formula & system & functional & remark & binding energy E$_b$ of the carbon 1s level with respect to the vacuum level of the surface without adsorbates (calibrated to one measured line) [eV] \\
\hline
α-cristobalite SiO2(101) with 4.9 single silanols per nm² & C atom (in C4H11NSi; bonded to 2 H and N) of the adsorbed product of the step O-SiMe2(NMe2)* + H → O-SiMe2(NMeCH2)* + H2 (earlier: SiMe2(NMe2)2 binds at O-H and loses NMe2 as HNMe2), coverage 0.61 per nm² & HSE06 ΔSCF on r2SCAN+rVV10 geometries & its lab check passed, but had no case like this; the product may have lower forms; about the mean of a spin-split line & 290.61 \\